Computed values

amorphous mixed oxide of indium, gallium and zinc in the atomic proportions 5:1:6, In atom (bonded to 6 O; 3.61 Å from the defect) at an O vacancy holding one H (charge -1; as H on metal; the missing O was bonded to 1 In and 2 Zn; nearest metals Zn at 1.9 Å, Zn at 2.0 Å, In at 2.4 Å, In at 2.7 Å and Zn at 2.8 Å)
functional: LAK on r2SCAN geometries
remark: such values missed their lab check, which had only other elements; a learned potential made the glass; metals trap two of the electrons, and in HSE06 such forms are almost never as stable as charge +1
¹¹⁵In NQCC (C_Q): -85 MHz

amorphous mixed oxide of indium, gallium and zinc in the atomic proportions 10:1:1, In atom (bonded to 6 O; 2.36 Å from the defect) at an O vacancy (charge +2; the missing O was bonded to 3 In; nearest metals In at 1.8 Å, In at 2.4 Å, In at 2.5 Å, In at 3.2 Å and In at 3.3 Å)
functional: r2SCAN
remark: such values missed their lab check, which had only other elements; a learned potential made the glass
¹¹⁵In NQCC (C_Q): -257 MHz
EFG asymmetry parameter η: 0.80

amorphous mixed oxide of indium, gallium and zinc in the atomic proportions 5:1:3, In atom (bonded to 6 O; 3.48 Å from the defect) at an O vacancy holding one H (charge +1; as H on metal; the missing O was bonded to 1 In, 1 Ga and 1 Zn; nearest metals Ga at 1.7 Å, Zn at 1.8 Å, In at 2.3 Å, Zn at 3.4 Å and In at 3.5 Å)
functional: HSE06 on r2SCAN geometries
remark: such values missed their lab check, which had only other elements; a learned potential made the glass
¹¹⁵In NQCC (C_Q): 118 MHz

amorphous In-Zn oxide (In:Zn = 2:1), In atom (bonded to 6 O at 2.12 to 2.42 Å), defect-free, quenched sample 8
functional: HSE06 on r2SCAN geometries
remark: such values missed their lab check, which had only other elements; a learned potential made the glass
¹¹⁵In NQCC (C_Q): 117 MHz